First-principles data

free-standing HfO2 slab (parent phase: polar orthorhombic Pca21, orientation: (110), cation layers: 8), polar direction c, 3 O → 2 N exchanges at a density of 1 per 36 Å² on each side | r²SCAN+rVV10 (remark: not checked against measurements) | cation interlayer distance d_1,2, counted from the surface and averaged over the two sides of the slab 1.334 Å | cation interlayer distance d_2,3, counted from the surface and averaged over the two sides of the slab 2.097 Å | cation interlayer distance d_3,4, counted from the surface and averaged over the two sides of the slab 1.577 Å | cation interlayer distance d_4,5, counted from the surface and averaged over the two sides of the slab 2.046 Å
free-standing Hf0.5Zr0.5O2 slab (parent phase: polar orthorhombic Pca21, orientation: (100), cation layers: 4), 2 H2O adsorbed for every 26 Å² of each face, alternately stacked Hf and Zr planes, polar direction parallel to c | r²SCAN+rVV10 (remark: not checked against measurements) | separation of cation layers 1 and 2 (layer 1 at the face with positive polarization charge) 2.629 Å | separation of cation layers 2 and 3 (layer 1 at the face with positive polarization charge) 2.627 Å | separation of cation layers 3 and 4 (layer 1 at the face with positive polarization charge) 2.647 Å
a free-standing (112) film of 8 cation layers cut from tetragonal (P42/nmc) ZrO2, indexed on a 3.6 × 3.6 × 5.2 Å cell, with 2 H2O taken up on each face per 37 Å² cell | r²SCAN+rVV10 (remark: not checked against measurements; it may have no barrier to the lower form; only metastable) | cation interlayer distance d_1,2, counted from the surface and averaged over the two sides of the slab 1.721 Å | cation interlayer distance d_2,3, counted from the surface and averaged over the two sides of the slab 1.879 Å | cation interlayer distance d_3,4, counted from the surface and averaged over the two sides of the slab 1.813 Å | cation interlayer distance d_4,5, counted from the surface and averaged over the two sides of the slab 1.826 Å